DFT results

orthorhombic HfO2 [#29] (polar orthorhombic cell, lattice parameters b < c < a, shear along [010] on (001), other stresses fully relaxed) was studied in DFT (r2SCAN), where its Hf-O bond length (most elongated bond of this type) under a shear strain of 10.9% equals 2.402 angstrom.